Simulation summary

Crystal & Symmetry & Case & Method & Remark & Result \\
\hline
single Cu adatom on Mo(110) with 0.25 ML Mn substituted into the top layer & - & - & PBEsol & the same calculation in r2SCAN+rVV10 missed its lab check on metal adatoms; the added element's arrangement is assumed & ΔE_ads from the free atom (negative = exothermic) -3.813 eV \\
LiCu2Si & Fm-3m & - & r2SCAN & not checked against measurements & squared intraband plasma frequency in energy units, ħ²ω_p² 60.2 eV² \\
the reaction RuO(cymene)* → Ru(cymene)* + O* on Ru(10-15) & - & cymene: p-cymene & harmonic transition-state theory on RPBE//rev-vdW-DF2 & a bond is so stretched that an adsorbate may be little more than its pieces; the barrier may be far too high, as the path may not begin at the reactant's lowest pose & log10(k1/s⁻¹), forward step, T = 200 °C 8.0; log10(k1/s⁻¹), forward step, T = 300 °C 9.0; log10(k1/s⁻¹), forward step, T = 400 °C 9.6 \\
amorphous-phase In2O3 & - & O atom (bonded to 4 In; 3.85 Å from the defect) at interstitial H (charge +1; as a hydroxyl; nearest metals In at 2.9 Å, In at 2.9 Å, In at 2.9 Å, In at 3.1 Å and In at 3.1 Å) & r2SCAN & not checked against measurements; a learned potential made the glass; without the cell's charged background, about 0.2 eV higher per unit of positive charge; with the core hole its sign may differ & initial-state chemical shift of the O 1s binding energy from its mean in the defect-free film 0.47 eV; ΔEB(O 1s, initial state) with respect to the same site in the defect-free cell 0.12 eV \\
hydroxylated (0001) surface of hexagonal La2O3 with 10.0 OH groups per nm² & - & surface O atom (bonded to 6 La; 3.2 Å below the surface's top heavy atom; one of 2 alike) & r²SCAN on r²SCAN+rVV10 geometries & one of several forms of this termination; the surface is metastable, as it has a lower form & Bader charge on O in the ground state -1.40 e; difference between the highest and lowest initial-state O 1s shifts of like atoms 0.16 eV \\
amorphous SiO2 with a surface OH concentration of 4.1 per nm² & - & reaction O-H* + O-HfBr3* → (O)2HfBr2* + HBr (later ligand exchange; following O-H* + HfBr4 → O-HfBr3* + HBr; the grafted Hf is bonded to one O and one OH of the surface), 1.45 nm² cell & rev-vdW-DF2//r²SCAN+rVV10 & not checked against measurements; one patch of a glass that a learned potential made & reaction energy to the separated products 0.74 eV; ΔE_rxn (separated products, best site found) 0.60 eV; reaction energy, final state = products on the surface before desorption 0.38 eV; energy cost of desorbing the gaseous product from the surface 0.35 eV \\
reaction Al(dmap)(CH3)* → Al(CH3)* + dmap* on Al-terminated θ-CuAl2(001) & - & dmap: 1-dimethylamino-2-propoxide & RPBE//rev-vdW-DF2 & the surface itself rearranges & activation barrier relative to the adsorbed reactant 0.94 eV \\
CHOH* dissociation to CH* + OH* on Si-terminated TiSi2 (C54) (111) & - & - & harmonic transition-state theory on rev-vdW-DF2 & this method missed its lab check on barriers & log10(k1/s⁻¹), forward step, T = 200 °C 9.5; log10(k1/s⁻¹), forward step, T = 300 °C 10.1; log10(k1/s⁻¹), forward step, T = 400 °C 10.5; log10(k_rev/s⁻¹) at 300 °C, per site at unit coverages -4.4 \\
gaseous RuI2 & - & name: ruthenium diiodide & ωB97M-V//ωB97X-D3(BJ) & a ground state's spin is unsure & cation relaxation energy (E_relaxed − E_neutral geometry) -0.23 eV \\
initially clean amorphous Al2O3 after adsorption of 9.9 HF/nm² & - & 1.11 nm² cell & RPBE//r²SCAN+rVV10 & a rebuilt layer, which a real surface needn't reach; one patch of a glass that a learned potential made; the slab may be too thin & vacuum level offset between the modified and unmodified surfaces (modified minus unmodified), referenced to the bulk-like region of the slab 0.12 eV \\
second intermediate in the aqueous cleavage of the Si-O bond of Si(CH3)(OH)2-OSi(OH)3 (a cluster model of a low-k organosilicate) by HF with H3O⁺ & - & 3 further explicit waters, etchant at 1 mol/L, its parts already together, associative path; at this point: adduct & B3LYP-D4/C-PCM & - & Si–O(leaving group) distance 1.970 Å; length of the new Si-F bond 1.683 Å; bond angle between the newly attached and departing groups 171 ° \\
m-phase ZrO2 (P21/c) containing yttrium at 6.25% and niobium at 6.25% of all cations & - & clamped to the polar phase's (001) plane at -2% biaxial strain, in its own lowest orientation, one quasi-random Zr28Y2Nb2O64 cell & r2SCAN & not checked against measurements & mean strain-clamped static permittivity, electronic plus ionic 19.8; zero-frequency out-of-plane permittivity, strain-clamped, with the long axis along the film normal and an in-plane twofold axis 16.5; ε∞ (mean) 4.92; ε_min^S (static, smallest principal value) 16.3; intermediate principal static dielectric constant (strain-clamped) 21.3; largest principal static dielectric constant at fixed strain 22.0 \\